Calculated properties

| crystal | space group | system | theory | remark | result |
|---|---|---|---|---|---|
| W atom dissolved interstitially in amorphous Si3N4 | - | mean over the most stable site of each cell | PBEsol on r²SCAN geometries | not checked against measurements; a learned potential made the glass; the guest binds to a flaw of the glass in some cells; inside a band | transition level above valence band (+4/+3) -0.06 eV |
| Al7BN8 | Cm | Au_i defect, ordered alloy | G₀W₀@r²SCAN + r²SCAN relaxation energies | a lower state may be missing; spin-orbit coupling matters here, and is left out; less sure for a partly filled d or f shell; a charge may not be stable; the host's gap may be too narrow; not converged with the cell's size; not checked against measurements | transition level above valence band (+2/+1) -0.01 eV; transition level above valence band (-1/-2) 4.99 eV |
| CO on S's site in free-standing monolayer 1T-SnS2 | - | - | rev-vdW-DF2 | such values missed their lab check | transition level above valence band (-1/-2) 2.17 eV; transition level below conduction band (-1/-2) -0.68 eV; transition level relative to the vacuum level (-1/-2) -4.78 eV |
| HfZrO4 | Pc | Y on Zr's site next to a vacancy of O, an ordered alloy, in its lowest form at each charge | DFT-r2SCAN | not checked against measurements | transition level above valence band (+1/0) 3.06 eV; pressure coefficient of the transition level's height above the valence band (+1/0) -6 meV/GPa; pressure coefficient of the transition level's depth below the conduction band (+1/0) 19 meV/GPa |
| GaAl7N8 | Cm | Pt_Ga defect, ordered alloy | G₀W₀@r²SCAN + r²SCAN relaxation energies | spin-orbit coupling matters here, and is left out; less sure for a partly filled d or f shell; an unsure finite-size correction; the host's gap may be too narrow; not converged with the cell's size; not checked against measurements | transition level above valence band (-2/-3) 4.57 eV |
| baddeleyite-type hafnium dioxide | - | (F_O–Ba_Hf) defect complex, O site with 3 Hf ligands, mean bond length 2.08 Å, net spin moment 0 μB when the charge is +1 and 1 μB when it is 0 | DFT-r2SCAN | one charge is never the lowest (negative U); this method missed its lab check | transition level above valence band (+1/0) 0.50 eV; transition level below conduction band (+1/0) 4.09 eV |
| free-standing 1T-SnSe2 monolayer with Si at the Se site | - | - | rev-vdW-DF2 | a carrier spreads over the cell; the same atoms are lower as another defect; such values missed their lab check | transition level above valence band (+2/+1) -0.14 eV; transition level below conduction band (+2/+1) 0.85 eV; transition level relative to the vacuum level (+2/+1) -6.31 eV |
| rock-salt PbSe | Fm-3m | interstitial B | DD-RSH-CAM + a hydrogenic model with r²SCAN's band mass | a lower state may be missing; spin-orbit coupling matters here, and is left out; this method missed its lab check | transition level above valence band (+1/0) 0.54 eV; transition level below conduction band (+1/0) 0.00 eV |